Within ωB97X-D3(BJ), the Ga(C$_{2}$H$_{5}$)(OH)$_{2}$···H$_{2}$O precursor complex on the gas-phase protolysis pathway to Ga(OH)$_{3}$ + C$_{2}$H$_{6}$ (singlet) is found to have a H-C distance (bond that the reaction forms) of 3.77 Å and a H-C Mayer bond order (bond that the reaction forms) of 0.00. Na migration by the vacancy mechanism in W in Pm-3n (on W's site, paired with a vacancy of W) was studied in r²SCAN, where its Bader charge of Na (at the transition state) equals 0.72 e, its magnetic moment of Na (at the transition state) equals 0 μB, its relaxation volume (at the transition state) equals -3.5 Å³ and its shortest Na-W distance (at the transition state) equals 2.53 Å. Zn-doped 3C-SiC (F-43m, 7.6×10²⁰ cm⁻³, 1.56% of C sites substituted) (periodic array of neutral dopants, at the undoped r2SCAN lattice, no spin-orbit coupling) was studied in r²SCAN (remark: not checked against measurements), where its band velocity relative to the undoped band's (corrected for the array's band folding, valence band, at the level that one hole per dopant would reach) equals 0.88, its spectral weight kept by the unfolded band (valence band, at the level that one hole per dopant would reach) equals 83 %, its share of the band on Zn (valence band, at the level that one hole per dopant would reach) equals 0.5 % and its share of the band on the replaced atom before doping (valence band, at the level that one hole per dopant would reach) equals 1.1 %. Within r2SCAN+rVV10//rev-vdW-DF2, CHCHCHCHCHC* → CCHCHCHCHC* + H* on Al/Ru-terminated RuAl(110) (remark: the same calculation in rev-vdW-DF2 missed its lab check; the slab's lower magnetic state isn't used) is found to have an activation barrier from the adsorbed reactant of 0.38 eV. Hg on Ge's site in rutile GeO2 in P42/mnm (in its lowest form at each charge) was studied in HSE (remark: the supercell may bias an open shell's anisotropy; not checked against measurements), where its slope of the formation energy with tensile biaxial strain in the (001) plane (charge 0) equals -164 meV/% and its slope of the formation energy with tensile strain under uniaxial stress along [100] (charge 0) equals -45 meV/%. Within HSE, an Ag interstitial defect (Ag$_\text{i}$) in HZO in P2$_{1}$ (an ordered alloy) (remark: a lower state may be missing; the carriers may be the host's own; less sure for a partly filled d or f shell; the host's gap may be too narrow; this method missed its lab check) is found to have a transition level above valence band (+3/+2) of 0.81 eV, a transition level below conduction band (+3/+2) of 4.92 eV, a transition level above valence band (+2/+1) of 1.29 eV and a transition level below conduction band (+2/+1) of 4.44 eV. Within PBEsol ΔSCF on r2SCAN+rVV10 geometries, a C atom (in C11H10Co2O5; bonded to O and Co, and to Hf of the surface) of the adsorbed product of the step CCTBA → CO* + C11H10Co2O5* (CCTBA dissociates at its Co-C bond) on bare monoclinic HfO2(-111) (coverage 0.76 per nm²) (remark: not checked against measurements; the product may have lower forms; less sure, as electrons probably drifted into a level that the hole pulls down) is found to have a core-level C 1s binding-energy shift (relative to C bonded to O and Co in gaseous CCTBA, a mean over 6 such atoms) of -0.92 eV. Within ωB97X-D3(BJ), the gas-phase ligand exchange Rh(hfac)(CO)2 + SiH2I2 → RhI(CO)2 + SiH2IOC(CF3)(CHC(CF3)(O)) (hfac: hexafluoroacetylacetonate) is found to have a reaction entropy at 298 K and 1 bar of 30.1 J/(mol K) and a zero-point contribution to the reaction enthalpy of -1.0 kJ/mol. Within r2SCAN+rVV10 on r2SCAN geometries, one impact of a neutral 25 eV Ar atom on α-cristobalite SiO$_{2}$(101) with 4.9 Si–H groups/nm² (incident along the normal, on a line that passes 0.66 Å from H 0.8 Å above the top and 1.16 Å from Si 0.5 Å below the top, slab at 0 K) (remark: not checked against measurements; an atom too slow to escape was removed all the same; one trajectory, not a mean) is found to have a lasting energy change (of the relaxed slab and whatever left it, at rest, over the untouched slab and the free projectile) of 4.49 eV. 2H-MoSe$_{2}$ (P63/mmc) substitutionally doped with iodine to 3.2×10²⁰ cm⁻³ (1% of the selenium sites) (bulk layered crystal, periodic array of neutral dopants, at the undoped r2SCAN+rVV10 lattice, no spin-orbit coupling) was studied in r2SCAN on r2SCAN+rVV10 geometries (remark: not checked against measurements), where its share of the conduction band edge on I equals 2.4 % and its spin splitting of the conduction band edge (minority minus majority) equals 0.017 eV. Within rev-vdW-DF2, the band of the C-C stretch of CH3 bonded to C (the 3rd highest in wavenumber of 4 such; one mode per cell) at the reacting site after the step SiH3(NiPr2) → SiH3* + NiPr2* on bare Ru(0001) surface (1.0 nm² cell) (remark: the product may have lower forms) is found to have a mean length of the stretching bonds of 1.534 Å. Within HSE, Y on Al's site next to Zn on Al's site in alpha-Al2O3 in R-3c (charge 0, spin 1/2, about C1 symmetry, nucleus: Al with 6 O at 1.82 to 1.98 Å, 1.98 Å from the atom with the most spin) is found to have a quadrupole coupling eQVzz/h of ²⁷Al of -4.10 MHz, a field-gradient asymmetry η of 0.74, a net spin on the atom (in its Voronoi cell) of -0.007 electrons, a net s spin on the atom (in its PAW sphere) of -0.002 electrons, a net p spin on the atom (in its PAW sphere) of -0.003 electrons and a net d spin on the atom (in its PAW sphere) of -0.002 electrons. Sc(Me-amd)Cp2 adsorbed on Sc/Si-terminated ScSi(010) (axes c < a < b) (Me-amd: N,N'-dimethylacetamidinate) was studied in rev-vdW-DF2 (remark: an adsorbate's ring lies on the surface, and has nearly left its metal; some starts fell apart, so it may be short-lived), where its longest C-N bond length within the adsorbate equals 1.46 Å, its longest Sc-C bond length within the adsorbate equals 2.81 Å, its longest C-C bond length within the adsorbate equals 1.50 Å and its Sc-H bond length within the adsorbate equals 2.25 Å. the intermediate in the aqueous cleavage of the Si-H bond of Si-H on the dimer of a nine-atom cage cut from Si(100) and capped with H (a cluster model of silicon) by water (helped by NH3) (3 further explicit waters, etchant at 1 mol/L, associative path; at this point: adduct) was studied in B3LYP-D4/C-PCM, where its Si-H distance (bond to the leaving group) equals 1.497 Å, its Si-O distance (new bond) equals 1.885 Å and its angle between the new bond and the bond to the leaving group equals 90 degrees. the initial complex of TaH$_{3}$I$_{2}$ with BH$_{3}$ on the gas-phase ligand-exchange pathway to TaH$_{4}$I + BH$_{2}$I (singlet) was studied in ωB97X-D3(BJ), where its H-B Mayer bond order (additional bond between the two reactants) equals 0.63 and its total Hirshfeld charge on the first reactant's atoms equals 0.03 e. Within r2SCAN+rVV10, a Cl atom (no bond to the surface; accepting 3 H bonds from O) of reacted HCl (split into Cl (with no bond to the surface) and H (on O)) on AlN(0001) slab with a mixed top termination of 75% Al–OH and 25% Al–H$_{2}$O (coverage 1.00 per nm²) (remark: the slab has an unscreened polarization field; the surface is metastable, as it has a lower form; other products may be lower) is found to have a shortest hydrogen-bond length from H to its acceptor (accepted from O) of 1.83 Å and a height above the adsorbate-free surface's top heavy atom of 2.1 Å.